Computed values

compound, system, functional, remark, result
α-cristobalite SiO₂(101) terminated by 4.9 non-geminal single silanol groups per nm², "reaction O-H* + WF6 → O-WF5* + HF (first ligand exchange), in-plane supercell area 1.63 nm²", r2SCAN+rVV10, -, "d_W-O (new bond, final state) 1.83 Å"
amorphous HfO₂ surface bearing 6.7 OH groups per nm², "reaction O-H* + WCl5 → O-WCl4* + HCl, in-plane cell area 1.19 nm²", r2SCAN+rVV10, one patch of a glass that a learned potential made; other bonds change too, "r(W–O) for the bond formed, product structure 1.73 Å"
bare (101̄0) surface of wurtzite ZnO, "reaction WF6 → WF5* + F* (dissociative adsorption), in-plane supercell area 1.34 nm²", r2SCAN+rVV10, -, "d_W-O (new bond, final state) 1.81 Å; d_F-Zn (new bond, final state) 2.09 Å"
"Cu₂O(100) with a bridging OH density of 5.6 nm⁻², as a model of the native oxide on Cu", "reaction WCl5 → WCl4* + Cl* (with one of the surface's O pulled off it and onto the W, so that the unit has no bond to the surface), in-plane cell area 1.43 nm²", r2SCAN+rVV10, other bonds change too, "r(W–O) for the bond formed, product structure 1.73 Å; r(Cl–Cu) for the bond formed, product structure 2.14 Å"